r²SCAN on HSE06 geometries run on monoclinic HfO2 (P21/c), Al on Hf's site next to interstitial Cu, charge +3, spin 1/2, about C1 symmetry, nucleus: O with 3 Hf at 2.14 to 2.20 Å, with the most spin finished: quadrupole coupling eQVzz/h of ¹⁷O = -10.4 MHz, net spin on the atom (in its Voronoi cell) = 0.655 electrons
r²SCAN on HSE06 geometries run on α-Al₂O₃, Al-site Zn complexed with Al-site Zn, charge -1, spin 1/2, about C1 symmetry, nucleus: O with 3 Al at 1.82 to 1.95 Å and 1 Zn at 2.15 Å, 2.78 Å from the atom with the most spin (remark: HSE06, which gave the structure, may spread the hole too far; the sign means little, as η is near 1) finished: quadrupole coupling eQVzz/h of ¹⁷O = 1.59 MHz
r²SCAN on HSE06 geometries run on monoclinic ZrO2 (P21/c), Al on Zr's site next to a vacancy of O, charge +2, spin 1/2, on the O site with 3 Zr at a mean 2.09 Å, about C1 symmetry, nucleus: O with 3 Zr at 2.07 to 2.16 Å, 2.76 Å from the atom with the most spin finished: quadrupole coupling eQVzz/h of ¹⁷O = -0.99 MHz, net spin on the atom (in its Voronoi cell) = 0.024 electrons